DFT results

## Ba2Pt (R-3m)
PBEsol with the coupling to phonons results
Sommerfeld coefficient γ: 3.47 mJ/(mol K²)

## Heusler ScPd2Sn (Fm-3m)
PBEsol with the coupling to phonons results
Sommerfeld coefficient γ: 7.27 mJ/(mol K²)